| crystal | system | method | remark | reactive adsorption energy relative to the gas-phase molecule (negative = exothermic) [eV] |
|---|---|---|---|---|
| H2S adsorbed on bare Si(111), with adatoms and rest atoms (2×2) | coverage 0.65 per nm², reacted: split into SH (on Si) and H (on Si), 1 S-H bond opened | r²SCAN+rVV10 | this method missed its lab check; other products may be lower | -2.32 |
| AlMe3 adsorbed on α-cristobalite SiO2(101) with 4.9 Cl per nm² | coverage 0.61 per nm², reacted: split into AlC2H6Cl (with Cl from the surface, unbound) and CH3 (on Si), 1 Al-C bond opened | ωB97M-V//r²SCAN+rVV10 | not checked against measurements; counts from the monomer, though the vapour can be largely dimers; other products may be lower | -1.52 |